formula	symmetry	functional	density [g/cm³]	mean distance to the nearest neighbour [Å]	lattice constant a [Å]	lattice constant c [Å]	mean distance from the V site to its first shell of neighbours [Å]
Ta3V3N4	P4mm	DFT (r2SCAN)	11.46	2.094	3.009	12.03	2.118